Calculated properties

[scalar-relativistic r2SCAN] isolated Kr⁰–Xe⁰ atom pair, spin treatment: unrestricted, state: lowest found: expectation value of S² (0.7 Å apart) = 2.00, expectation value of S² (0.8 Å apart) = 2.00, expectation value of S² (0.9 Å apart) = 2.00, expectation value of S² (1 Å apart) = 2.00, expectation value of S² (1.1 Å apart) = 2.00, expectation value of S² (1.2 Å apart) = 2.00
[B3LYP-D4/C-PCM] aqueous oxidation of the Ge-H bond of GeH(GeH3)2-H (a cluster model of germanium) by peracetic acid with HF, 3 extra explicit H2O, preassociated etchant at 1 mol/L, concerted oxidation (remark: this method missed its lab check; B3LYP-D4 and ωB97M-V disagree, so the saddle may be misplaced; ωB97M-V's barriers for Ge and SiGe are far above those from measured etch rates): Gibbs energy rise at 25 °C (between the two points that set ωB97M-V's barrier) = 84.0 kJ/mol
[HSE06] hexagonal La2O3, Ni in an interstitial position (Ni(i)) (remark: a lower state may be missing; less sure for a partly filled d or f shell; r2SCAN misplaces the host's 4f levels; the host's gap may be too narrow; this method missed its lab check): transition level above valence band (0/-2) = 4.90 eV, transition level below conduction band (0/-2) = 0.38 eV
[LC-ωPBE-D3(BJ)/SMD//B3LYP-D4] the aqueous reaction H3PO4 + In(OH)2(OGa(OH)2(H2O))(H2O) → P(O)(OH)2(OGa(OH)2(H2O)) + In(OH)3(H2O), undissociated molecules at 1 mol/L in pure water, no explicit solvent (remark: checked against only a few measurements): Gibbs energy of reaction at 25 °C = -4.2 kJ/mol
[r2SCAN+rVV10] wurtzite GaN doped with 16.7% Y on the cation sites, (0001) epitaxial film, biaxial strain of +1%, alloy modelled by one Ga40Y8N48 SQS, spatially uniform P reversal passing through hexagonal BN-like layers (remark: not checked against measurements): switching barrier = 402.8 meV per formula unit, energy of the reversed state relative to the start, with the dopants left in place = 2.0 meV per formula unit
[r2SCAN+rVV10//rev-vdW-DF2] adsorbed PO on Si-terminated CoSi2(111) (remark: the same calculation in rev-vdW-DF2 missed its lab check): formation energy (against H2O(g), PH3(g) and H2(g)) = -1.26 eV
[PBEsol + Boltzmann transport with electron-phonon scattering] InS2Ta [P-6m2] (remark: the same calculation in r2SCAN missed its lab check on Hall coefficients for a constant mean free path; so anisotropic that a polycrystal's value can lie far from the mean): ordinary weak-field Hall coefficient at 295 K (negative if electron-like) (field along a) = 6.86 ×10⁻¹⁰ m³/C, ordinary weak-field Hall coefficient at 295 K (negative if electron-like) (field along c) = 3.11 ×10⁻¹⁰ m³/C, ordinary weak-field Hall coefficient at 295 K (negative if electron-like) (averaged over directions) = 5.61 ×10⁻¹⁰ m³/C, phonon-limited Hall mobility at 295 K (from the means over directions) = 15 cm²/(V s)
[ωB97M-V//ωB97X-D3(BJ)] gas-phase dissociative electron attachment e⁻ + TiCp(OMe) → Ti(OMe)⁻ + Cp (remark: not checked against measurements): thermochemical threshold energy at 0 K = 3.80 eV
[transition-state theory on HSE06-D3(BJ)//r2SCAN+rVV10] Si(111), with one H on each top Si atom, etch step (*Si)3SiH + MeOH(g) → (*Si)3Si(OCH3) + H2(g) (MeOH replacing H), 1.15 nm² cell (remark: r2SCAN+rVV10 missed its lab check on barriers): log10 of the rate of crossing the barrier in s⁻¹ (from the gas at 1 Torr, per free site, 25 °C) = -20.1, log10 of the rate of crossing the barrier in s⁻¹ (from the gas at 1 Torr, per free site, 250 °C) = -10.8, log10 of the rate of crossing the barrier in s⁻¹ (from the gas at 1 Torr, per free site, 600 °C) = -5.7, log10 of the rate constant of crossing the barrier in s⁻¹ (from the adsorbed state, 25 °C) = -12.5, log10 of the rate constant of crossing the barrier in s⁻¹ (from the adsorbed state, 250 °C) = -2.3
[LAK + a Boltzmann-Landauer line model] polycrystalline L12 Al3Sc interconnect line with a 1 nm nonconducting liner, trench depth = 2 × width, 295 K, diffuse wall scattering, grains as long as the line is wide (remark: not checked against measurements; some of the line model's inputs missed their lab checks; the grain boundaries' resistance may depend on the cell): resistance per length (8 nm wide trench) = 5810 Ω/μm, resistance per length (10 nm wide trench) = 2700 Ω/μm, resistance per length (15 nm wide trench) = 738 Ω/μm, resistance per length (20 nm wide trench) = 311 Ω/μm, resistance per length (50 nm wide trench) = 25.4 Ω/μm, resistance per length (12 nm wide trench) = 1490 Ω/μm
[r2SCAN] AlN [P63mc], wurtzite-type, sheared along [0001] on (10-10) with the remaining stresses relaxed to zero (remark: past the first instability in r2SCAN): true shear stress (at 28% shear strain) = 29.9 GPa, true shear stress (at 31.5% shear strain) = 30.5 GPa, true shear stress (at 32.4% shear strain) = 30.4 GPa, true shear stress (at 33.2% shear strain) = 28.3 GPa
[r2SCAN] Ta2N [P-31m], O migration by the interstitial mechanism (remark: not checked against measurements): migration barrier for diffusion within the (001) plane (without zero-point energy) = 1.25 eV, migration barrier for diffusion within the (001) plane (with zero-point energy) = 1.23 eV
[r2SCAN] alpha-Al2O3 [R-3c], N atom occupying an O lattice site adjacent to H in an interstitial position (N(O)–H(i)), q = 0 (remark: such values missed their lab check, which had only other elements): initial-state Al 2p binding-energy shift from the perfect crystal (one atom 1.9 Å from the defect's centre, the lower in value of 2 sorts there) = -0.21 eV, initial-state Al 2p binding-energy shift from the perfect crystal (one atom 1.9 Å from the defect's centre, the higher in value of 2 sorts there) = -0.03 eV, initial-state Al 2p binding-energy shift from the perfect crystal (one atom 2.0 Å from the defect's centre) = -0.33 eV, initial-state Al 2p binding-energy shift from the perfect crystal (one atom 2.3 Å from the defect's centre) = -0.09 eV, initial-state Al 2p binding-energy shift from the perfect crystal (mean over 2 atoms 2.9 Å from the defect's centre) = 0.04 eV
[PBEsol] Al3Ru2 [I4/mmm], vacancy-mediated Al self-diffusion jump, Al vacancy-mediated jump 2a→4e of the atom, jump length 2.77 Å, Δ(x, y, z) = (0, 0, -0.19) in units of the lattice vectors (remark: not checked against measurements): energy barrier = 1.99 eV, energy barrier of the reverse jump = 0.58 eV
[LAK] Hg2Na [P6/mmm], structure optimized with r2SCAN (remark: the lattice has imaginary phonons at 295 K in one or more functionals): product ρλ of resistivity and mean free path (constant mean free path, along a) = 15.3 ×10⁻¹⁶ Ω m², product ρλ of resistivity and mean free path (constant mean free path, along c) = 11.0 ×10⁻¹⁶ Ω m², product ρλ of resistivity and mean free path (constant mean free path, from the conductivity's mean over directions) = 13.5 ×10⁻¹⁶ Ω m²
[ωB97M-V//ωB97X-D3(BJ)] gas-phase dissociation RhCp(PH3)⁺ → RhCp + PH3⁺ (remark: not checked against measurements): dissociation energy at 0 K = 5.13 eV